DFT results

Calculations on La/W co-substituted HfO2 (monoclinic, P21/c) with cation fractions of 12.5% and 6.25%, respectively (0 GPa, Hf26La4W2O64 quasirandom supercell, single configuration) with DFT-LDA (remark: not checked against measurements; the monoclinic phase is strongly distorted) yield a calculated energy band gap (counting any defect levels) of 2.6 eV. Calculations on Sn-doped monoclinic HfO2 (P21/c) with 6.25% of cation sites substituted (0 GPa, Hf30Sn2O64 quasirandom supercell, single configuration) with HSE06 hybrid DFT (remark: not checked against measurements) yield a calculated energy band gap (counting any defect levels) of 5.4 eV. With r2SCAN+rVV10, we obtain for Al0.67Sc0.33N constrained to the flat-layered hexagonal structure and containing 6.25% Mg on a cation basis plus compensating V_N on 2.08% of the N sublattice (0 GPa, Al29Sc16Mg3N47 quasirandom supercell, single configuration) (remark: the same calculation in HSE06 missed its lab check) a calculated energy band gap (counting any defect levels) of 0.6 eV. Calculations on Ti-site-substituted CaTiO3 in the perovskite structure (4 Hf per 8 f.u.) (one SQS supercell relaxed to zero stress, P1 symmetry) with DD-PBE0 on r2SCAN+rVV10 geometries (remark: not checked against measurements) yield a calculated energy band gap of 4.8 eV. Calculations on non-polar orthorhombic Hf0.5Zr0.5O2 (space group Pbcn) doped with 6.25 cat.% Ti (coherent with the (001) plane of the polar phase at -1% biaxial strain, in its own most stable orientation, one SQS supercell (Hf15Zr15Ti2O64)) with HSE06 on r2SCAN+rVV10 geometries (remark: not checked against measurements) yield a calculated energy band gap (counting any defect levels) of 5.2 eV. Calculations on perovskite SrTiO3 with 1 Mg for Ti and 1 O vacancy in 8 formula units (lowest arrangement found, stress-free, space group P1) with HSE06 on r2SCAN+rVV10 geometries (remark: not checked against measurements; its symmetry isn't settled) yield a calculated energy band gap of 3.2 eV. Calculations on anatase TiO2 with 2 B for Ti and 1 O vacancy in 8 formula units (lowest arrangement found, stress-free, space group P1) with DFT-LDA (remark: not checked against measurements; the anatase cell is probably only metastable) yield a calculated energy band gap of 2.2 eV. Calculations on lanthanum-doped Ga0.75Sc0.25N, hexagonal BN-like polymorph with planarity enforced, 16.7% cation-site doping (0 GPa, Ga28Sc12La8N48 quasirandom supercell, single configuration) with DFT-LDA (remark: the same calculation in HSE06 missed its lab check) yield a calculated energy band gap (counting any defect levels) of 1.3 eV.